NH2/NH-terminated amorphous Si3N4 (4.3 NH2/nm², 4.3 NH/nm²), tetrakis(dimethylamido)hafnium adsorbed on a full inhibitor layer of 1,2-ethanedithiol (bound by ethanedithiol + NH2* → C2H5S2* + NH3; 3.4 per nm²), less one molecule per cell,, A = 1.16 nm² per cell
functional: transition-state theory on rev-vdW-DF2//r²SCAN+rVV10
remark: not checked against measurements; one patch of a glass that a learned potential made; the reference layer relaxed to a lower form; the slab has a lower form; with estimated vibrations
log10 of the rate constant for non-dissociative desorption in s⁻¹ at 150 °C: 11.8

bare ruthenium(0001), tricarbonyl(trimethylenemethane)ruthenium adsorbed on a full inhibitor layer of (tert-butyl)(dimethylamino)dimethylsilane (bound by SiMe2(tBu)(NMe2) → SiC8H20N* + ½ H2; 1.9 per nm²), A = 1.57 nm² per cell
functional: transition-state theory on rev-vdW-DF2//r²SCAN+rVV10
remark: not checked against measurements; it binds more strongly between the inhibitors; with estimated vibrations
log10 of the rate constant for non-dissociative desorption in s⁻¹ at 150 °C: 12.5

non-crystalline HfO2 with 6.7 surface OH groups per square nanometer, tetrakis(dimethylamido)hafnium adsorbed on a full inhibitor layer of phenylphosphonic acid (bound by PhPO3H2 + OH* → PC6H5O3* + H* + H2O; 3.3 per nm²), less one molecule per cell,, A = 1.19 nm² per cell
functional: transition-state theory on rev-vdW-DF2//r²SCAN+rVV10
remark: not checked against measurements; one patch of a glass that a learned potential made; with estimated vibrations
log10 of the rate constant for non-dissociative desorption in s⁻¹ at 150 °C: 11.6

Si(100)-(2×1), with one Cl on each dimer atom, methoxo(methyl)bis(methylcyclopentadienyl)hafnium adsorbed, 1.18 nm² cell
functional: transition-state theory on optB88-vdW//r²SCAN+rVV10
remark: not checked against measurements
log10 of the rate constant for non-dissociative desorption in s⁻¹ at 150 °C: 9.8
log10 of the rate constant for non-dissociative desorption in s⁻¹ at 250 °C: 11.4
log10 of the rate constant for non-dissociative desorption in s⁻¹ at 350 °C: 12.6